Simulation summary

Task: estimate the vdW-DF-cx result for Ta3TeI7 (space group P3m1).
Answer: formation energy -0.46 eV/atom

Task: estimate the r²SCAN result for NbCrGe (space group P-62m) (no spin).
Answer: formation energy -0.22 eV/atom

Q: What does PBE give for IrTe2 (space group Pa-3)?
A: The formation energy is -0.20 eV/atom.

Task: estimate the r²SCAN result for Yb₂In (space group Pnma).
Answer: formation energy -0.49 eV/atom

Q: What does PBE give for AgMnTe₂ (space group I4̄2d)?
A: The formation energy is -0.06 eV/atom.

Q: What does HSE06 give for Na4SiO4 (space group P-43n)?
A: The formation energy is -2.10 eV/atom.
In experiments on Na4SiO4 (monoclinic), the formation enthalpy is -2101.2 kJ/mol (298 K).

Task: estimate the r2SCAN+rVV10 result for Sr₂OI₃ (space group C2/m).
Answer: formation energy -1.99 eV/atom

Q: What does r²SCAN give for InIrS (space group Pmn2₁)?
A: The formation energy is -0.40 eV/atom.

Q: What does r²SCAN give for BaSrOI₂ (space group Ima2)?
A: The formation energy is -2.44 eV/atom.

Task: estimate the r²SCAN result for SrRhCu₄ (space group Cmmm).
Answer: formation energy -0.14 eV/atom

Task: estimate the r²SCAN result for Na₂Pd₃Se₄ (space group Immm).
Answer: formation energy -0.69 eV/atom

Task: estimate the r2SCAN+rVV10 result for Tl₂HfF₆ (space group P3̄m1).
Answer: formation energy -3.18 eV/atom

Q: What does r²SCAN give for CaIr₄Be₂Zn₂ (space group I4/mmm)?
A: The formation energy is -0.29 eV/atom.

Task: estimate the r²SCAN result for NbZnGa₂ (space group I4̄m2).
Answer: formation energy -0.27 eV/atom

Task: estimate the r²SCAN result for Lu₃Ru₉Ga₂B₄ (space group P6/mmm).
Answer: formation energy -0.46 eV/atom

Q: What does PBE give for ZrTaS₃ (space group P3̄1m)?
A: The formation energy is -1.27 eV/atom.

Task: estimate the rev-vdW-DF2 result for RbHS·H₂O (space group Cmc2₁).
Answer: formation energy -0.92 eV/atom

Q: What does r2SCAN+rVV10 give for LiCaSb (space group F4̄3m)?
A: The formation energy is -0.98 eV/atom.

Task: estimate the PBE result for CeCu₂Si₂ (space group I4/mmm).
Answer: formation energy -0.58 eV/atom

Task: estimate the PBE result for Zr₃Ni₈Ga₅ (space group Pm3̄m).
Answer: formation energy -0.48 eV/atom

Task: estimate the r2SCAN+U result for CaCo₄O₅ (space group Pna2₁).
Answer: formation energy -1.60 eV/atom

Q: What does r²SCAN give for Lu₂Co₁₇ (space group P6₃/mmc)?
A: The formation energy is -0.08 eV/atom.

Task: estimate the r2SCAN+U+rVV10 result for Hg₂MnI₆ (space group C2/m).
Answer: formation energy -0.49 eV/atom

Q: What does r²SCAN give for Ag₃PS₄ (space group Pmn2₁)?
A: The formation energy is -0.27 eV/atom.